{"formula": "Ti₂CN", "sg": "I4₁/amd", "case": "O diffusing interstitially, O on the N site with that atom kicked out in the ground state, along the fastest diffusion direction, [001], at 1 bar O₂, assuming a dilute solution and no compound formation", "xc": "PBEsol + harmonic transition-state theory on rescaled r2SCAN geometries and vibrations", "remark": "not checked against measurements; the lowest interstitial has a host atom off its site, which may take a high barrier to reach; in the undisturbed crystal it would dissolve less, bind to vacancies much more strongly and perhaps move faster; reaching this path from the most stable site may cost more", "log10 permeability in atoms/(m·s) at 100 °C": -16.4, "log10 permeability in atoms/(m·s) at 400 °C": -1.4, "log10 permeability in atoms/(m·s) at 800 °C": 5.6}
{"formula": "Ni₂Al₃", "sg": "P3̄m1", "case": "Br diffusing interstitially, Br on the Ni site with that Ni atom displaced, fastest direction, in the (001) plane, 1 bar each of HBr and H₂, dilute limit, no compound formation", "xc": "PBEsol + harmonic transition-state theory on rescaled r2SCAN geometries and vibrations", "remark": "not checked against measurements; the lowest interstitial has a host atom off its site, which may take a high barrier to reach; one saddle of the network is mostly a move of host atoms, with an assumed prefactor; reaching this path from the most stable site may cost more", "log10 permeability in atoms/(m·s) at 100 °C": -38.7, "log10 permeability in atoms/(m·s) at 400 °C": -13.9, "log10 permeability in atoms/(m·s) at 800 °C": -2.3}